Computed values

| Crystal | Symmetry | Functional | Remark | Formation energy referenced to the P-3m1 phases of CaYCo2Ge2 and CaLuCo2Ge2 [meV per atom] |
|---|---|---|---|---|
| Ca2YLuCo4Ge4 | C2/m | N12 | doubtful: the cell and its end members may not have kept one structure | 2.199 |